Relaxed structures from a DFT study of an O vacancy near the interface of HfO2/SiO2 on Si0.5Ge0.5(001) strained to Si

They can include metastable forms and reference structures, such as a clean host or a free molecule. Learned potentials proposed many of the starting structures, and made any amorphous part.

A reaction's end (Ge40H6Hf33O130Si82), relaxed in r2SCAN:
291
Lattice="10.8885 0 0 0 10.8885 0 1.0953 -0.3708 38.3968" pbc="T T T"
O 2.876 2.742 0.014
O 8.345 8.117 0.062
Si 9.49 9.269 0.14
Si 4.062 3.858 0.162
Si 2.002 7.056 0.243
Si 4.072 9.439 0.245
Si 1.621 1.737 0.275
Si 7.513 1.807 0.432
Si 9.15 3.618 0.446
Si 7.24 6.964 0.353
Si 0.237 8.112 1.446
Si 2.865 0.094 1.509
Ge 5.639 8.227 1.549
Si 8.511 0.044 1.577
Si 5.679 2.754 1.553
Si 3.06 5.49 1.581
Ge 0.107 2.799 1.688
Si 8.341 5.412 1.692
Si 4.291 1.383 2.926
Ge 1.578 9.516 2.901
Ge 1.591 4.197 2.992
Ge 4.353 6.838 3.041
Si 9.799 6.793 2.951
Ge 7.057 9.603 2.962
Ge 9.787 1.318 3.119
Ge 6.966 4.09 3.08
Si 2.958 2.75 4.325
Si 8.429 8.175 4.318
Si 5.627 0.029 4.364
Si 8.4 2.737 4.435
Si 0.213 5.495 4.425
Si 2.965 8.226 4.373
Ge 0.298 -0.043 4.467
Ge 5.676 5.49 4.514
Ge 1.658 1.413 5.826
Ge 7.026 1.362 5.784
Ge 4.235 4.096 5.822
Si 9.768 4.099 5.811
Ge 1.618 6.849 5.781
Ge 7.111 6.878 5.849
Ge 9.724 9.511 5.815
Si 4.318 9.554 5.796
Si 3.001 0.026 7.216
Si 8.406 0.035 7.201
Si 0.219 2.739 7.213
Ge 5.67 2.748 7.207
Si 2.953 5.511 7.223
Si 8.447 5.455 7.223
Ge 0.239 8.172 7.237
Si 5.665 8.206 7.219
Si 9.752 1.374 8.605
Ge 1.607 4.122 8.598
Ge 7.055 4.118 8.634
Si 4.33 6.824 8.619
Ge 1.627 9.564 8.635
Ge 7.078 9.552 8.612
Ge 4.322 1.392 8.652
Ge 9.753 6.817 8.671
Si 11.062 -0.013 9.998
Si 8.403 2.715 10.017
Si 3.01 2.825 10.015
Si 5.665 5.468 10.031
Si 3.011 8.187 10.019
Ge 5.739 0.047 10.059
Ge 11.143 5.458 10.085
Si 8.416 8.208 10.062
Ge 1.617 1.381 11.251
Ge 9.678 4.11 11.446
Ge 7.041 6.825 11.439
Ge 4.384 9.536 11.445
Ge 7.094 1.399 11.544
Si 4.367 4.129 11.479
Ge 1.653 6.865 11.469
Si 9.744 9.542 11.483
Si 3.003 0.107 12.667
Ge 11.115 2.667 12.698
Si 5.694 2.773 12.926
Si 3.058 5.53 12.856
Si 8.372 5.506 12.893
Si 11.107 8.187 12.855
Si 8.39 -0.062 12.958
Ge 5.763 8.204 12.969
Ge 1.629 4.075 14.017
Ge 1.683 9.627 14.042
Si 4.325 1.318 14.193
Ge 9.801 1.32 14.228
Si 9.765 6.843 14.28
Ge 7.026 4.16 14.378
Ge 4.294 6.908 14.417
Ge 7.151 9.498 14.6
Si 2.699 2.511 15.379
Si 10.991 5.201 15.378
Si 0.585 0.224 15.475
Si 8.77 2.977 15.508
Si 3.308 8.809 15.556
Si 5.125 10.434 15.562
Si 5.92 5.822 15.738
O 1.62 1.404 15.92
O 9.908 4.079 15.97
Si 8.416 7.807 16.051
O 7.15 6.768 16.276
H 0.876 5.821 16.476
O 3.112 3.311 16.732
O 8.236 2.175 16.828
O 11.191 10.303 16.875
H 5.313 0.032 16.967
O 2.518 8.716 17.037
O 5.084 5.48 17.097
Si 1.247 9.386 17.838
O 6.485 3.569 18.08
O 10.021 5.893 18.238
Si 7.864 2.74 18.301
Si 2.6 3.348 18.269
O 1.081 3.964 18.381
Si 5.315 4.623 18.444
Si 9.693 7.485 18.354
O 11.139 8.242 18.393
O 9.226 3.483 18.808
O 2.67 1.85 18.855
Si 10.509 4.497 18.941
H 5.02 9.112 18.91
O 3.836 4.166 18.968
O 1.897 10.226 19.06
O 7.405 1.583 19.298
H 4.051 7.977 19.399
O 5.968 5.497 19.628
O 4.895 8.413 19.565
O 8.957 7.755 19.824
Si 2.05 0.755 19.859
O 11.46 1.323 20.224
O 6.668 10.162 20.273
O 10.721 4.773 20.506
Si 7.526 0.613 20.576
O 9.125 0.326 20.714
O 2.929 0.568 21.191
Si 6.368 5.153 21.157
Si 10.379 1.072 21.375
O 7.816 4.512 21.431
Si 9.151 8.002 21.439
Hf 5.912 8.801 21.501
O 5.263 4.115 21.769
O 6.313 6.639 21.829
O 10.34 8.94 21.828
O 7.085 1.265 21.974
O 3.258 5.755 21.981
Hf 9.723 4.497 22.135
O 10.039 2.449 22.227
O 7.795 8.566 22.24
O 9.277 6.596 22.311
O 4.13 8.231 22.317
O 2.818 3.139 22.488
Si 3.87 4.348 22.52
O 1.533 7.681 22.451
O 10.991 0.274 22.647
Si 2.985 7.159 22.727
O 5.354 10.294 22.845
Hf 3.131 1.016 23.122
Hf 11.536 9.219 23.406
O 11.294 4.844 23.454
Hf 7.558 6.653 23.607
O 2.527 9.952 23.603
Hf 6.549 0.846 23.833
O 4.881 1.967 23.892
O 1.565 1.805 24.05
O 6.468 5.015 24.13
O 3.825 4.588 24.174
O 8.856 4.877 24.235
Hf 10.414 1.532 24.283
O 8.397 1.981 24.323
O 3.31 7.167 24.39
O 5.87 7.599 24.385
Hf 4.439 9.171 24.398
Hf 1.823 3.821 24.491
O 11.444 7.821 24.957
O 10.613 10.587 25.042
Hf 10.414 6.031 25.052
O 8.71 7.45 25.08
O 6.208 10.137 25.178
O 3.7 0.342 25.345
Hf 7.5 3.608 25.314
Hf 5.035 5.913 25.309
O 10.981 3.078 25.572
O 6.564 1.663 25.846
O 1.359 5.473 25.795
Hf 4.531 2.198 26.028
O 2.701 3.006 26.214
O 5.583 4.004 26.24
Hf 2.145 7.312 26.318
O 3.699 8.772 26.314
O 6.693 6.262 26.651
O 3.751 6.019 26.831
O 8.588 9.764 26.827
O 9.762 5.991 26.921
Hf 6.8 -0.249 27.049
Hf 8.284 7.582 27.085
Hf 10.51 10.409 27.097
O 1.443 0.769 27.153
O 7.988 3.747 27.211
O 1.268 9.111 27.174
Hf 3.01 10.465 27.193
O 9.918 1.445 27.338
Hf 0.935 2.711 27.473
O 4.682 0.874 27.651
O 6.481 8.813 27.863
Hf 6.506 4.906 28.212
O 9.966 7.942 28.325
O 1.937 6.901 28.388
O 7.257 1.124 28.489
O 10.38 3.909 28.513
O 2.237 3.792 28.636
Hf 8.869 2.485 28.681
O 4.904 3.654 28.77
Hf 3.372 5.475 28.81
O 8.016 6.166 28.873
Hf 9.947 5.853 29.063
O 5.223 6.382 29.167
O 2.769 9.715 29.162
O 10.617 10.33 29.187
Hf 11.717 8.509 29.285
Hf 5.598 1.865 29.518
O 0.932 1.864 29.662
O 7.302 3.461 29.717
Hf 5.772 8.324 29.701
O 5.405 10.479 29.972
O 3.73 1.498 30.211
O 11.058 6.94 30.428
Hf 2.367 2.968 30.515
O 9.278 1.87 30.578
O 2.91 5.11 30.701
O 7.389 8.215 30.685
Hf 3.594 10.351 30.822
Hf 10.904 0.488 30.894
O 9.547 4.655 31.06
O 4.404 8.462 31.195
O 0.94 9.359 31.195
O 5.862 2.494 31.555
Hf 7.937 3.237 31.705
O 1.955 0.854 31.922
O 1.07 3.682 31.971
Si 10.59 4.496 32.275
Si 7.724 8.408 32.253
O 3.519 3.38 32.388
O 7.093 4.92 32.404
O 9.186 7.849 32.52
Hf 11.178 7.867 32.454
O 9.895 0.089 32.591
O 2.407 7.207 32.578
O 7.473 9.953 32.637
Si 4.847 2.596 32.834
Hf 2.527 5.179 32.778
O 7.824 1.707 32.95
O 11.248 5.811 32.934
O 3.224 9.835 33.009
O 6.517 7.588 33.07
Si 8.425 0.246 33.241
O 4.273 1.117 33.212
Si 2.762 0.472 33.306
O 4.745 5.941 33.265
Hf 4.072 7.95 33.266
O 9.786 3.576 33.381
Si 6.395 5.936 33.415
O 5.459 3.314 34.169
O 11.217 8.711 34.253
O 1.948 0.775 34.633
O 2.459 5.199 34.744
O 7.209 5.845 34.831
O 8.289 0.067 34.868
Si 10.009 3.432 35.041
O 3.439 7.619 35.131
O 11.532 2.874 35.396
O 8.811 2.513 35.582
O 9.671 4.915 35.575
O 9.285 7.468 35.576
O 3.511 2.541 35.658
Si 5.139 2.796 35.699
Si 10.785 8.136 35.69
O 6.221 1.565 35.838
Si 1.983 1.949 35.762
Si 8.518 6.055 35.786
Si 2.471 6.455 35.76
Si 7.834 1.242 35.879
O 11.852 6.977 36.059
O 10.852 9.216 36.939
O 5.48 3.793 36.951
O 1.906 1.25 37.225
O 2.91 5.895 37.227
O 7.925 5.961 37.298
O 8.172 0.785 37.383
H 5.777 9.62 37.403
H 10.722 3.671 37.513
O 4.05 7.947 38.218

A reaction's end (Ge40H6Hf33O130Si82), relaxed in r2SCAN:
291
Lattice="10.8885 0 0 0 10.8885 0 1.0953 -0.3708 38.3968" pbc="T T T"
O 2.789 2.788 0.001
O 8.245 8.167 0.034
Si 9.414 9.294 0.124
Si 3.99 3.886 0.156
Si 1.918 7.07 0.24
Si 3.966 9.461 0.188
Si 1.55 1.763 0.267
Si 7.164 6.992 0.325
Si 7.442 1.831 0.419
Si 9.064 3.643 0.411
Si 0.144 8.127 1.418
Si 2.779 0.115 1.471
Si 5.595 2.772 1.522
Ge 5.534 8.25 1.483
Si 8.432 0.071 1.554
Si 2.982 5.517 1.568
Ge 10.902 2.824 1.652
Si 8.255 5.437 1.655
Si 4.19 1.411 2.877
Ge 1.484 4.234 2.944
Si 9.695 6.822 2.906
Ge 1.473 9.549 2.855
Ge 6.94 9.635 2.89
Ge 6.867 4.124 3.036
Ge 4.261 6.882 3.007
Ge 9.691 1.355 3.09
Si 8.302 8.205 4.236
Si 5.514 0.054 4.299
Si 2.843 2.778 4.257
Si 2.852 8.261 4.322
Ge 0.192 -0.017 4.424
Si 8.288 2.771 4.388
Si 10.988 5.526 4.37
Ge 5.572 5.521 4.466
Ge 6.896 1.393 5.712
Ge 4.108 4.126 5.745
Si 9.647 4.144 5.749
Ge 1.488 6.888 5.715
Ge 9.577 9.539 5.728
Si 4.196 9.598 5.731
Ge 1.543 1.458 5.761
Ge 6.998 6.929 5.779
Si 2.876 0.07 7.142
Si 8.266 0.06 7.116
Ge 5.526 2.77 7.127
Si 10.984 2.781 7.135
Si 2.815 5.535 7.134
Si 8.32 5.506 7.144
Si 5.538 8.245 7.136
Ge 10.965 8.203 7.146
Si 9.606 1.416 8.489
Ge 1.476 4.16 8.528
Ge 6.902 4.173 8.512
Si 4.182 6.862 8.499
Ge 1.444 9.624 8.504
Ge 6.928 9.596 8.537
Ge 4.18 1.433 8.592
Ge 9.618 6.849 8.607
Si 2.809 8.221 9.834
Si 10.914 0.058 9.889
Si 8.256 2.772 9.861
Si 5.489 5.492 9.905
Ge 5.585 0.082 9.995
Si 2.858 2.86 9.958
Ge 11.01 5.487 10.018
Si 8.265 8.249 9.973
Ge 1.438 1.438 11.197
Ge 9.544 4.092 11.329
Ge 6.862 6.834 11.287
Ge 4.106 9.567 11.261
Ge 6.948 1.517 11.399
Si 4.205 4.188 11.404
Ge 1.531 6.925 11.36
Si 9.6 9.619 11.351
Si 2.8 0.127 12.584
Ge 10.95 2.7 12.691
Si 8.204 5.485 12.699
Ge 5.413 8.161 12.689
Si 10.982 8.269 12.7
Si 8.25 0.077 12.764
Si 5.543 2.839 12.832
Si 2.887 5.58 12.793
Ge 1.429 4.188 14.004
Si 9.577 6.885 13.969
Ge 6.722 9.646 14.027
Ge 1.505 9.661 14.018
Si 4.121 1.398 14.054
Ge 9.648 1.321 14.23
Ge 6.91 4.203 14.289
Ge 4.14 6.916 14.379
Si 8.049 8.142 15.207
Si 2.56 2.601 15.309
Si 10.74 5.356 15.301
Si 4.937 10.512 15.376
Si 0.469 0.257 15.526
Si 8.637 3.031 15.475
Si 3.17 8.842 15.487
Si 5.899 5.924 15.642
O 1.467 1.513 15.847
O 9.704 4.21 15.917
O 7.045 7.062 15.954
O 8.953 9.071 16.216
H 0.565 6.045 16.396
H 5.376 0.05 16.738
O 3.165 3.284 16.661
H 8.531 9.791 16.694
O 8.212 2.223 16.835
O 2.427 8.724 16.974
O 11.239 10.429 16.999
O 5.355 5.483 17.112
H 8.776 7.559 17.866
Si 1.258 9.411 17.893
Si 2.78 3.284 18.235
Si 8.017 2.68 18.378
O 6.675 3.581 18.35
O 1.264 3.855 18.439
Si 5.489 4.664 18.49
O 10.359 5.799 18.525
O 11.166 8.296 18.533
O 2.875 1.785 18.823
O 9.431 3.353 18.842
Si 9.887 7.324 18.758
O 4.007 4.13 18.902
Si 10.729 4.333 19.082
O 1.987 10.21 19.102
O 7.617 1.424 19.299
O 6.029 5.592 19.705
Si 2.217 0.739 19.858
O 9.222 7.544 20.241
O 0.758 1.363 20.264
O 6.91 9.984 20.361
Si 7.731 0.492 20.613
O 10.916 4.511 20.668
O 9.34 0.252 20.791
O 3.111 0.564 21.188
Si 6.504 5.154 21.197
Si 10.593 1.032 21.425
O 7.965 4.511 21.436
Hf 6.151 8.736 21.682
O 5.397 4.116 21.81
Si 9.336 7.921 21.792
O 6.518 6.605 21.934
O 7.245 1.155 21.997
O 3.352 5.719 22.028
O 10.415 8.987 22.125
Hf 9.83 4.404 22.241
O 4.29 8.173 22.233
O 10.148 2.36 22.32
O 2.948 3.104 22.501
Si 3.987 4.323 22.548
O 1.673 7.698 22.489
O 7.958 8.486 22.54
O 9.504 6.524 22.648
O 11.314 0.285 22.674
Si 3.128 7.157 22.724
O 5.563 10.201 22.93
Hf 3.24 1.017 23.111
O 11.395 4.766 23.54
Hf 0.857 9.225 23.533
O 2.76 9.928 23.631
Hf 7.663 6.572 23.781
Hf 6.701 0.8 23.882
O 5.003 1.883 23.915
O 1.73 1.797 24.141
O 3.938 4.54 24.211
O 6.555 4.931 24.203
Hf 10.564 1.508 24.329
O 8.524 1.918 24.392
O 8.952 4.79 24.378
O 3.444 7.166 24.401
O 5.97 7.553 24.457
Hf 4.563 9.156 24.498
Hf 1.952 3.802 24.569
O 11.581 7.797 25.028
Hf 10.52 6.01 25.096
O 10.757 10.563 25.085
O 8.826 7.422 25.197
O 6.325 10.109 25.253
O 3.818 0.292 25.444
Hf 7.596 3.542 25.4
Hf 5.12 5.859 25.364
O 11.098 3.025 25.634
O 1.467 5.447 25.845
O 6.666 1.623 25.9
Hf 4.625 2.145 26.068
O 2.818 2.984 26.293
O 5.673 3.957 26.319
Hf 2.252 7.281 26.385
O 3.806 8.735 26.393
O 6.792 6.221 26.687
O 3.845 5.979 26.879
O 8.695 9.738 26.888
O 9.894 5.962 26.982
Hf 6.918 10.612 27.118
O 1.543 0.736 27.21
Hf 8.384 7.551 27.173
O 1.37 9.084 27.234
Hf 10.613 10.384 27.153
O 8.082 3.716 27.287
Hf 3.11 10.438 27.271
O 10.004 1.411 27.393
Hf 1.025 2.674 27.534
O 4.773 0.875 27.723
O 6.573 8.787 27.913
Hf 6.592 4.879 28.264
O 2.038 6.875 28.441
O 10.056 7.916 28.391
O 7.346 1.097 28.556
O 10.473 3.87 28.566
Hf 8.962 2.452 28.744
O 2.311 3.763 28.692
O 4.974 3.659 28.844
Hf 3.469 5.431 28.868
O 8.11 6.134 28.913
Hf 10.043 5.811 29.11
O 5.308 6.364 29.21
O 2.849 9.688 29.234
O 10.7 10.302 29.228
Hf 0.917 8.475 29.341
Hf 5.668 1.852 29.559
O 0.992 1.828 29.697
Hf 5.825 8.306 29.739
O 7.371 3.424 29.761
O 5.483 10.463 30.022
O 3.796 1.481 30.251
O 11.152 6.897 30.472
O 9.352 1.85 30.641
Hf 2.417 2.935 30.561
O 2.97 5.086 30.746
O 7.447 8.176 30.704
Hf 10.963 0.454 30.944
Hf 3.681 10.343 30.88
O 9.592 4.644 31.071
O 4.464 8.444 31.241
O 0.972 9.33 31.246
O 5.902 2.483 31.59
Hf 7.985 3.214 31.749
O 2.005 0.83 31.946
O 1.1 3.659 31.998
Si 10.624 4.478 32.293
Si 7.762 8.366 32.277
O 3.539 3.344 32.428
O 7.113 4.902 32.398
O 9.218 7.795 32.545
Hf 11.211 7.835 32.489
O 9.93 0.058 32.63
O 2.436 7.187 32.607
O 7.513 9.912 32.653
Hf 2.557 5.157 32.809
Si 4.879 2.575 32.859
O 7.846 1.667 32.966
O 11.278 5.781 32.974
O 3.265 9.812 33.049
O 6.539 7.558 33.081
O 4.314 1.088 33.234
Si 8.452 0.21 33.263
Si 2.799 0.449 33.338
O 4.758 5.913 33.276
Hf 4.1 7.924 33.302
O 9.78 3.559 33.376
Si 6.408 5.906 33.413
O 5.475 3.313 34.185
O 11.228 8.716 34.265
O 1.953 0.756 34.639
O 2.467 5.176 34.769
O 7.213 5.809 34.826
O 8.283 0.041 34.886
Si 9.995 3.416 35.041
O 3.452 7.59 35.157
O 11.521 2.864 35.374
O 3.499 2.53 35.645
O 8.792 2.5 35.572
O 9.668 4.903 35.567
O 9.281 7.455 35.56
Si 5.125 2.792 35.706
Si 10.775 8.135 35.691
O 6.2 1.556 35.841
Si 1.969 1.945 35.752
Si 8.516 6.043 35.777
Si 2.461 6.438 35.776
Si 7.812 1.23 35.874
O 11.844 6.977 36.058
O 5.445 3.8 36.949
O 10.816 9.223 36.928
O 1.858 1.254 37.211
O 2.864 5.867 37.244
O 7.896 5.958 37.274
H 5.654 9.639 37.336
O 8.134 0.776 37.378
H 10.643 3.681 37.477
O 3.928 7.978 38.182

A reaction's end (Ge40H6Hf33O130Si82), relaxed in r2SCAN:
291
Lattice="10.8885 0 0 0 10.8885 0 1.0953 -0.3708 38.3968" pbc="T T T"
O 2.879 2.73 0.004
O 8.348 8.105 0.057
Si 9.49 9.26 0.146
Si 4.062 3.849 0.165
Si 2.002 7.045 0.245
Si 4.074 9.425 0.241
Si 1.623 1.728 0.274
Si 7.513 1.797 0.432
Si 9.151 3.606 0.444
Si 7.242 6.955 0.355
Si 0.239 8.1 1.447
Si 2.867 0.081 1.503
Ge 5.64 8.215 1.548
Si 8.509 0.033 1.577
Si 5.679 2.742 1.551
Si 3.058 5.478 1.582
Ge 0.108 2.787 1.686
Si 8.343 5.399 1.69
Si 4.292 1.369 2.921
Si 9.801 6.778 2.948
Ge 1.581 9.504 2.897
Ge 1.592 4.183 2.991
Ge 4.356 6.824 3.04
Ge 7.058 9.589 2.961
Ge 9.789 1.304 3.117
Ge 6.968 4.076 3.078
Si 2.959 2.734 4.321
Si 8.431 8.159 4.314
Si 5.627 0.015 4.36
Si 8.401 2.722 4.431
Si 0.214 5.481 4.423
Si 2.966 8.211 4.369
Ge 5.678 5.474 4.511
Ge 0.3 10.829 4.463
Ge 7.027 1.345 5.779
Ge 1.661 1.396 5.821
Ge 4.237 4.079 5.817
Si 9.769 4.083 5.806
Ge 1.62 6.834 5.776
Ge 7.114 6.861 5.844
Si 4.32 9.538 5.792
Ge 9.727 9.492 5.809
Si 3.004 0.008 7.211
Si 8.408 0.016 7.193
Si 0.221 2.721 7.206
Ge 5.67 2.73 7.203
Si 8.449 5.437 7.218
Si 2.954 5.495 7.216
Ge 0.242 8.155 7.233
Si 5.668 8.189 7.211
Ge 4.324 1.373 8.648
Si 9.755 1.353 8.595
Ge 1.61 4.103 8.59
Ge 7.057 4.098 8.628
Si 4.332 6.807 8.61
Ge 1.63 9.546 8.629
Ge 7.082 9.532 8.604
Ge 9.757 6.796 8.665
Ge 5.744 0.026 10.05
Si 11.065 -0.031 9.991
Si 8.405 2.689 10.005
Si 3.008 2.806 10.009
Si 5.664 5.448 10.02
Si 3.015 8.169 10.012
Ge 11.144 5.434 10.077
Si 8.42 8.189 10.053
Ge 1.614 1.365 11.248
Ge 9.681 4.079 11.434
Ge 7.043 6.802 11.421
Ge 4.388 9.518 11.437
Ge 7.1 1.372 11.536
Si 4.368 4.108 11.469
Ge 1.658 6.841 11.456
Si 9.749 9.523 11.474
Si 3.01 0.097 12.657
Ge 11.112 2.644 12.704
Si 3.057 5.506 12.847
Si 11.111 8.161 12.839
Si 5.694 2.746 12.909
Si 8.372 5.476 12.868
Ge 5.772 8.184 12.949
Si 8.393 -0.09 12.954
Ge 1.63 4.055 14.019
Ge 1.703 9.593 14.018
Si 4.334 1.301 14.191
Ge 9.799 1.292 14.241
Si 9.762 6.808 14.246
Ge 7.028 4.128 14.357
Ge 4.304 6.885 14.392
Ge 7.164 9.456 14.586
Si 0.615 0.192 15.449
Si 2.706 2.496 15.384
Si 10.985 5.185 15.371
Si 8.764 2.961 15.516
Si 3.343 8.792 15.528
Si 5.151 10.418 15.547
Si 5.917 5.786 15.714
O 1.639 1.37 15.914
O 9.903 4.063 15.972
Si 8.426 7.748 16.024
O 7.156 6.714 16.248
H 0.856 5.823 16.468
O 3.078 3.306 16.744
H 5.338 0.02 16.945
O 8.208 2.192 16.852
O 11.221 10.265 16.863
O 2.543 8.694 16.992
O 5.075 5.448 17.071
H 9.575 10.198 17.688
Si 1.303 9.336 17.827
O 6.446 3.57 18.154
O 9.959 5.964 18.232
Si 7.839 2.761 18.324
Si 2.55 3.387 18.275
Si 9.657 7.605 18.343
O 9.001 9.755 18.337
O 1.036 4.017 18.371
O 11.198 8.195 18.385
Si 5.276 4.649 18.452
O 9.192 3.525 18.819
O 2.593 1.9 18.894
Si 10.461 4.578 18.916
O 3.796 4.196 18.972
O 1.923 10.231 19.027
H 9.204 10.184 19.188
O 7.405 1.574 19.313
O 5.925 5.554 19.626
Si 2.012 0.745 19.845
O 8.962 7.694 19.886
O 11.376 1.218 20.192
O 6.584 10.138 20.32
O 10.697 4.814 20.495
Si 7.44 0.613 20.594
O 9.044 0.276 20.76
Si 6.37 5.19 21.139
O 2.868 0.592 21.201
Si 10.328 1.041 21.382
O 7.818 4.543 21.413
Si 9.189 7.978 21.469
Hf 5.98 8.817 21.636
O 5.276 4.151 21.773
O 6.356 6.669 21.828
O 10.373 8.943 21.81
O 7.021 1.279 21.988
O 3.254 5.766 21.98
Hf 9.722 4.494 22.112
O 10.007 2.439 22.199
O 4.128 8.25 22.199
O 7.858 8.579 22.32
O 9.316 6.596 22.377
O 2.839 3.152 22.498
Si 3.88 4.374 22.521
O 1.535 7.692 22.459
O 10.945 0.27 22.665
Si 3.003 7.191 22.684
O 5.374 10.295 22.904
Hf 3.128 1.039 23.114
Hf 11.546 9.226 23.407
O 11.282 4.82 23.452
Hf 7.579 6.652 23.631
O 2.542 9.962 23.599
Hf 6.554 0.866 23.878
O 4.881 1.975 23.921
O 1.556 1.812 24.029
O 6.461 5.029 24.134
O 3.825 4.618 24.175
Hf 10.408 1.543 24.29
O 8.389 1.991 24.325
O 8.85 4.879 24.258
O 5.871 7.636 24.345
O 3.334 7.22 24.359
Hf 4.415 9.203 24.442
Hf 1.829 3.831 24.485
Hf 10.416 6.039 25.043
O 11.445 7.836 24.959
O 8.717 7.463 25.096
O 10.621 10.608 25.06
O 6.198 10.156 25.222
Hf 7.493 3.626 25.323
Hf 5.034 5.942 25.299
O 3.694 0.34 25.366
O 10.989 3.081 25.577
O 1.369 5.488 25.773
O 6.569 1.683 25.872
Hf 4.532 2.21 26.05
O 2.701 3.011 26.209
O 5.578 4.024 26.241
Hf 2.141 7.323 26.319
O 3.704 8.775 26.344
O 6.692 6.279 26.639
O 3.748 6.034 26.82
O 8.59 9.777 26.842
O 9.784 6.006 26.921
Hf 6.8 -0.244 27.087
Hf 8.291 7.593 27.096
Hf 10.51 10.422 27.11
O 1.447 0.779 27.17
O 7.99 3.764 27.216
O 1.27 9.121 27.182
Hf 3.009 10.475 27.219
O 9.919 1.458 27.351
Hf 0.934 2.719 27.477
O 4.685 0.881 27.666
O 6.491 8.811 27.877
Hf 6.505 4.919 28.206
O 9.966 7.953 28.336
O 1.93 6.904 28.382
O 7.264 1.139 28.51
O 10.386 3.922 28.516
O 2.243 3.795 28.633
Hf 8.872 2.503 28.693
O 4.907 3.658 28.761
Hf 3.369 5.482 28.805
O 8.019 6.177 28.863
Hf 9.952 5.864 29.067
O 5.22 6.386 29.162
O 2.767 9.719 29.18
O 10.619 10.339 29.196
Hf 11.717 8.518 29.296
Hf 5.602 1.883 29.528
O 0.932 1.875 29.667
O 7.301 3.48 29.722
Hf 5.774 8.322 29.712
O 5.412 10.478 29.972
O 3.735 1.505 30.216
O 11.065 6.944 30.432
Hf 2.368 2.975 30.517
O 9.282 1.885 30.585
O 2.913 5.117 30.695
O 7.39 8.202 30.694
Hf 3.607 10.357 30.833
Hf 10.907 0.497 30.904
O 9.548 4.667 31.058
O 4.408 8.466 31.203
O 0.93 9.365 31.205
O 5.861 2.509 31.558
Hf 7.939 3.249 31.714
O 1.956 0.859 31.923
O 1.07 3.691 31.968
Si 10.59 4.504 32.274
Si 7.723 8.41 32.262
O 3.518 3.387 32.388
O 7.093 4.932 32.405
O 9.185 7.853 32.528
Hf 11.177 7.873 32.466
O 9.892 0.1 32.595
O 2.408 7.214 32.581
O 7.473 9.959 32.628
Si 4.845 2.605 32.838
Hf 2.526 5.187 32.78
O 7.818 1.712 32.947
O 11.248 5.816 32.938
O 3.227 9.84 33.011
O 6.515 7.596 33.083
Si 8.419 0.252 33.241
O 4.274 1.122 33.205
Si 2.763 0.478 33.309
O 4.743 5.947 33.266
Hf 4.071 7.954 33.279
O 9.782 3.579 33.375
Si 6.393 5.942 33.421
O 5.457 3.32 34.172
O 11.216 8.716 34.26
O 1.947 0.776 34.633
O 2.458 5.199 34.741
O 7.207 5.845 34.835
O 8.281 0.067 34.864
Si 10.007 3.431 35.038
O 3.436 7.617 35.136
O 11.531 2.875 35.388
O 8.808 2.51 35.574
O 9.67 4.915 35.569
O 9.283 7.467 35.575
O 3.509 2.544 35.652
Si 5.137 2.798 35.703
Si 10.782 8.135 35.696
O 6.218 1.566 35.834
Si 1.982 1.951 35.763
Si 8.517 6.054 35.79
Si 2.467 6.45 35.765
Si 7.831 1.242 35.879
O 11.847 6.971 36.055
O 10.853 9.212 36.944
O 5.479 3.793 36.953
O 1.905 1.249 37.222
O 2.905 5.885 37.227
O 7.925 5.953 37.299
O 8.171 0.781 37.379
H 5.779 9.602 37.396
H 10.72 3.654 37.507
O 4.053 7.931 38.212
